optB86b-vdW on r2SCAN geometries run on MoP (P-6m2), vacancy-assisted Au migration, on Mo's site, paired with a vacancy of Mo (remark: the same calculation in r2SCAN missed its lab check; a structure wasn't relaxed in its final electronic state; a saddle isn't fully relaxed) finished: extrinsic diffusion activation energy (fixed vacancy concentration) = 3.59 eV
r2SCAN run on ScAl (Pm-3m), vacancy-assisted W migration, starting from W on Sc's site and a vacancy of Sc, whose lowest pair has W moved to Al's site (remark: this method missed its lab check) finished: extrinsic diffusion activation energy (fixed vacancy concentration) = 1.30 eV
optB86b-vdW on r2SCAN geometries run on IrAl (Pm-3m), Na migration by the vacancy mechanism, on Ir's site, paired with a vacancy of Ir (remark: the same calculation in r2SCAN missed its lab check; an upper bound) finished: extrinsic diffusion activation energy (fixed vacancy concentration) = 4.61 eV
r2SCAN run on HfN (Fm-3m), Sn migration by the vacancy mechanism, on Hf's site, paired with a vacancy of Hf (remark: this method missed its lab check) finished: extrinsic diffusion activation energy (fixed vacancy concentration) = 3.61 eV
PBEsol on r2SCAN geometries run on RhSi (Pnma), Be migration by the vacancy mechanism, on Si's site, paired with a vacancy of Si, axes b < a < c (remark: the same calculation in r2SCAN missed its lab check) finished: extrinsic diffusion activation energy (fixed vacancy concentration) = 0.81 eV
optB86b-vdW on r2SCAN geometries run on RuAl (Pm-3m), Re migration by the vacancy mechanism, on Al's site, paired with a vacancy of Al (remark: the same calculation in r2SCAN missed its lab check; the vacancy wasn't relaxed in its final electronic state) finished: extrinsic diffusion activation energy (fixed vacancy concentration) = 4.34 eV
optB86b-vdW on r2SCAN geometries run on TaC (Fm-3m), vacancy-assisted Rh migration, on C's site, paired with a vacancy of C (remark: the same calculation in r2SCAN missed its lab check) finished: extrinsic diffusion activation energy (fixed vacancy concentration) = 2.91 eV
RPBE on r2SCAN geometries run on Mo3Si (Pm-3n), vacancy-assisted Na migration, on Mo's site, paired with a vacancy of Mo (remark: the same calculation in r2SCAN missed its lab check) finished: extrinsic diffusion activation energy (fixed vacancy concentration) = 2.26 eV